formula; case; method; DOS near EF (about ±0.2 eV) [states/eV per atom]
In8ZnAg3; (111) slab, ~11 Å thick, outermost In replaced by Sn; GGA-PBEsol; 0.477